Simulation summary

crystal, symmetry, method, remark, formation energy [eV/atom]
In2TeSe, "C2/m, no. 12", revTPSS, doubtful: it includes the strain energy of another functional's geometry, -0.36